Simulation summary

We ran HSE06 on r²SCAN geometries on an interstitial hydrogen atom at a (110)-oriented antiphase boundary in gallium antimonide [F-43m, cubic] (q = +1) (remark: not checked against measurements) and found that its segregation energy at the lowest-energy site in the fault (negative = bound) is -0.689 eV.

When the interface between two C11b MoSi2(110) slabs with an interlayer of 15.5 O atoms per nm² (stack order bottom → top, close-packed rows ∥) is calculated with DFT-PBEsol (remark: the same calculation in r2SCAN missed its lab check; an idealized interface; the parted faces rebuild; a lower structure may exist), the interface-stack work of separation, weakest plane is 0.55 J m⁻².